Crystal	Symmetry	Case	Theory	Remark	Result
Mo(110) surface step EtC₅H₄(a) + O(a) → cyclo[C(CHCH3)CHCHCHCH](a) + OH(a)	-	-	harmonic transition-state theory on optB88-vdW//rev-vdW-DF2	the same calculation in rev-vdW-DF2 missed its lab check on barriers	200 °C forward rate constant per site at unit coverages, log10(k/s⁻¹) 1.5; 300 °C forward rate constant per site at unit coverages, log10(k/s⁻¹) 3.5; 400 °C forward rate constant per site at unit coverages, log10(k/s⁻¹) 4.9; log10 k_b (s⁻¹ per site, unit coverages) at 300 °C 8.2
LaIr2Ge2	P4/nmm	r2SCAN-optimized geometry	PBEsol	-	a-axis ρ₀λ figure of merit in the constant-mean-free-path approximation 12.0 ×10⁻¹⁶ Ω m²; ρλ along the c axis at constant λ 45.3 ×10⁻¹⁶ Ω m²; resistivity × mean free path (constant MFP, based on direction-averaged conductivity) 15.8 ×10⁻¹⁶ Ω m²
second transition state of H3PO4-aided water attack on the silicon nitride model cluster Si(OH)3-NHSiH3 in aqueous solution (Si–N cleavage pathway)	-	3 further explicit waters, etchant at 1 mol/L, associative path; at this point: H transfer	B3LYP-D4/C-PCM	-	interatomic distance r(Si-N) for the bond to the departing group 2.002 Å; imaginary frequency (absolute value) 446 cm^-1
amorphous mixed oxide of indium, gallium and zinc in the atomic proportions 3:1:2	-	O atom (bonded to 4 In at 2.14 to 2.31 Å), pristine, quenched model 1	r2SCAN	such values missed their lab check; a learned potential made the glass; the sign means little, as η is near 1	¹⁷O quadrupole coupling constant (C_Q) 2.37 MHz; asymmetry parameter of the nuclear quadrupole interaction 0.98
an adatom of Si on free-standing monolayer 2H-MoS2	-	-	HSE06	not checked against measurements	binding energy of the free neutral atom to the sheet (positive if bound) 1.17 eV
amorphous In-Ga-Zn oxide (In:Ga:Zn = 10:1:1)	-	In atom (bonded to 6 O at 2.11 to 2.26 Å), defect-free, quenched sample 2	r2SCAN	such values missed their lab check, which had only other elements; a learned potential made the glass	¹¹⁵In C_Q -121 MHz; asymmetry parameter of the nuclear quadrupole interaction 0.79
methylated silica glass (SiCOH) with three Si atoms for every two methyl groups (simulation cell Si27C18O45H54)	-	one NH3 molecule, site of lowest insertion energy in one supercell, nearest atom of the unperturbed glass 2.29 Å from its center, tightest contact N–Si 2.03 Å, thermal motion neglected	r2SCAN+rVV10	the glass is a bond-switching model	ω_harm of the guest (highest mode, fixed host) 3550 cm^-1; 2nd highest harmonic vibrational wavenumber of the guest in the rigid glass 3520 cm^-1; rigid-host harmonic frequency ω of guest mode 3 (in descending order of frequency) 3420 cm^-1; 4th largest harmonic wavenumber of the guest species with the host immobilized 1630 cm^-1; 5th largest harmonic wavenumber of the guest species with the host immobilized 1620 cm^-1; 6th largest harmonic wavenumber of the guest species with the host immobilized 1300 cm^-1
Re2C	P63/mmc	single-crystalline, (11-20) top surface, I ∥ [1-100], specularity parameter p = 0 at all surfaces	r2SCAN + a Boltzmann size-effect model	not checked against measurements; its bulk resistivity comes from a calculation that missed its lab check	square-wire resistivity at 295 K and 5 nm linewidth 42.4 uOhm cm; square-wire resistivity at 295 K and 10 nm linewidth 26.6 uOhm cm; square-wire resistivity at 295 K and 20 nm linewidth 18.6 uOhm cm
Ge dangling bond (backed by two Ge and one O) with added OH near the interface of SiO2 on Ge(001)	-	0.6 Å from interface 1 on the Ge side	HISS	one site in one model; shallow levels aren't counted; a lower structure may be missing	stable charge state throughout the Ge band gap 0.00 e
pair of neutral Ru and Cd atoms in vacuum	-	lowest-energy state found, with respect to the isolated atoms	scalar-relativistic LDA	not checked against measurements	interatomic potential energy U(r) at r = 1.4 Å 38.71 eV; interatomic potential energy U(r) at r = 1.5 Å 25.01 eV; interatomic potential energy U(r) at r = 1.6 Å 16.10 eV; interatomic potential energy U(r) at r = 1.8 Å 5.839 eV; interatomic potential energy U(r) at r = 2 Å 1.323 eV; interatomic potential energy U(r) at r = 2.2 Å -0.420 eV
the reaction RuCl4(g) → 1/2 [RuCl4]2(g)	-	-	rev-vdW-DF2	this method missed its lab check, putting depositions too far uphill	reaction energy (electronic) -0.54 eV; thermodynamic driving force as ΔG of reaction at 200 °C, each gas at 1 bar -0.12 eV; thermodynamic driving force as ΔG of reaction at 300 °C, each gas at 1 bar -0.04 eV; thermodynamic driving force as ΔG of reaction at 400 °C, each gas at 1 bar 0.04 eV
wurtzite-structure GaN with 33.3% of its cation sites occupied by Yb	-	fully relaxed, single Ga32Yb16N48 SQS	r2SCAN+rVV10	-	theoretical density 7.577 g/cc; effective polar phonon frequency for E ⊥ c 503 cm^-1; ω_eff,∥ of the polar phonons (∥ c) 426 cm^-1